According to DFT-PBEsol, triclinic AlPOTeSe2 (P1) has a calculated E_g^dir of 1.363 eV.